compound	symmetry	system	functional	remark	theoretical energy band gap [eV]
CsHO	Pnma	(100) surface, 8.8 Å film	HSE06	-	3.95
Cu2ZrS3	P2_1/m, no. 11	-	HISS	-	1.80
Ag4Al3	R3m, no. 160	-	HSE06	-	0.00
Mn2Pt10AsP	I4/mmm	-	HISS	-	0.00
(11-20)-oriented YScCSe surface	P6_3mc, no. 186	5.4 Å thick layer	HSE06	-	1.08
(001)-oriented LaPd4Sn6 surface	I-42m, no. 121	10.0 Å thick layer	HSE06	-	0.00
Na3Ca2BiO6	Fddd, no. 70	-	PBEsol	-	1.73
(110)-oriented HfMoO4 surface	I4_1/amd, no. 141	7.0 Å thick layer	HSE06	doubtful: two programs disagree under PBEsol	2.63